At the r2SCAN level, orthorhombic Sc2Pd2Zn in Immm, No. 71 (fixed Sc2Ni2Zn cell) shows a mean nearest-neighbor separation of 2.514 Å and an average distance from the Pd site to its 10 nearest neighbors of 2.648 Å.

According to r2SCAN, rhombohedral In2Al3As2Sb3 in R3m, No. 160 (fixed In2Ga3As2Sb3 cell) has a mean nearest-neighbor separation of 2.604 Å and an average distance from the Al site to its 4 nearest neighbors of 2.626 Å.